silicon (Si), substitutional N ($\mathrm{N_{Si}}$), charge 0, spin 1/2, about C3v symmetry, nucleus: Si with 4 Si at 2.35 Å, 3.73 Å from the atom with the most spin, mean of 3 alike
functional: DFT-HSE06
remark: the isotropic part lacks core polarization
²⁹Si principal hyperfine coupling constant (smallest in magnitude): -28.2 MHz
²⁹Si hyperfine parameter A$_{2}$ (principal values ordered by magnitude): -29.6 MHz
²⁹Si principal hyperfine coupling constant of largest magnitude: -40.6 MHz

beta-silicon nitride (space group P6$_{3}$/m), Sb-for-N substitution ($\mathrm{Sb_{N}}$), charge +1, spin 1/2, on the N site with 3 Si at a mean 1.74 Å, about Cs symmetry, nucleus: Si with 4 N at 1.68 to 1.96 Å, 2.61 Å from the atom with the most spin
functional: DFT-HSE06
remark: this charge is never the stable one; the isotropic part lacks core polarization
²⁹Si principal hyperfine coupling constant (smallest in magnitude): 8.03 MHz
²⁹Si hyperfine parameter A$_{2}$ (principal values ordered by magnitude): 8.22 MHz
²⁹Si principal hyperfine coupling constant of largest magnitude: -28.2 MHz

alpha-quartz SiO2 (space group P3221), As on Si's site next to interstitial H, charge +1, spin 1/2, about C1 symmetry, nucleus: Si with 4 O at 1.60 to 1.65 Å, 3.19 Å from the atom with the most spin
functional: DFT-HSE06
remark: this charge is never the stable one; the isotropic part lacks core polarization
²⁹Si principal hyperfine coupling constant (smallest in magnitude): -13.8 MHz
²⁹Si hyperfine parameter A$_{2}$ (principal values ordered by magnitude): -13.9 MHz
²⁹Si principal hyperfine coupling constant of largest magnitude: -18.4 MHz